{"compound": "O-transfer step from adsorbed MoO₂I₂ to the Mo(111) surface, MoO₂I₂* → MoOI₂* + O*", "method": "harmonic transition-state theory on rev-vdW-DF2", "remark": "this method missed its lab check on barriers; a bond is so stretched that an adsorbate may be little more than its pieces; a lower minimum than the products' lies just after the saddle; it probably has a faster way to split", "log10 kb (s⁻¹ per site, unit coverages) at 300 °C": 8.5}
{"compound": "dissociation of adsorbed CHCHC into adsorbed C₂H₂ and adsorbed atomic carbon on the Si-terminated (111) surface of C54 TiSi₂", "method": "harmonic transition-state theory on r2SCAN+rVV10//rev-vdW-DF2", "remark": "the same calculation in rev-vdW-DF2 missed its lab check on barriers; the surface itself rearranges; the saddle has no imaginary mode on a rigid slab", "log10 kb (s⁻¹ per site, unit coverages) at 300 °C": 2.1}
{"compound": "surface reaction MoBr₂_ad → MoBr_ad + Br_ad on Si-terminated MoSi₂(112) (tetragonal phase) in the presence of 12.1 coadsorbed O per nm²", "system": "in-plane cell area 1.24 nm²", "method": "harmonic transition-state theory on RPBE//rev-vdW-DF2", "remark": "the surface itself rearranges; the layer rearranges into a higher form than its reference, and a lower one may exist; the layer has a lower arrangement that the search missed; the saddle has no imaginary mode on a rigid slab; may include a further rebuilding of the surface; the products may have a lower form, or attract", "log10 kb (s⁻¹ per site, unit coverages) at 300 °C": 1.5}
{"compound": "reaction Ru(tmm)(CO)3* → Ru(CH2C(CH)CH2)(CO)3* + H* on Ru(0001)", "system": "tmm: trimethylenemethane", "method": "harmonic transition-state theory on RPBE//rev-vdW-DF2", "remark": "a ligand is bound by another atom than usual", "log10 kb (s⁻¹ per site, unit coverages) at 300 °C": 2.8}